Simulation summary

At the HSE level, the (100) surface of RbNaLi6Si2O8 (space group C2/m) (ending in Rb over 2 O, from the bulk band edges) shows an ionization potential of 4.77 eV.
According to r²SCAN, Pd migration by the interstitial mechanism in SiO2 (space group P3221) (α-quartz, charge 0) has a migration barrier along [0 0 1] of 0.06 eV and an upper bound on the 3D migration barrier of 0.31 eV.
At the HSE level, a random solid solution of ZnGe0.25Sn0.75As2 (space group I-42d, No. 122) shows a computed VBM–CBM gap of 0.81 eV.
At the r²SCAN level, In migration by the interstitial mechanism in BN (zinc-blende, charge +1) (remark: this method missed its lab check) shows a migration energy Em for 3D transport of 6.35 eV.